Simulation summary

- Rh in Fm-3m, (111) cleavage through a layer of substitutional Ag on Rh sites, 1 Ag per 4 primitive in-plane unit cells (planar density 4.0 × 10¹⁴ cm⁻²), electrically neutral cell, cleaved between layers initially 2.19 Å apart, Ag on the relaxed fracture surface: r2SCAN (remark: r2SCAN probably overstates the clean faces' magnetism) work function (of the face with Ag) 5.00 eV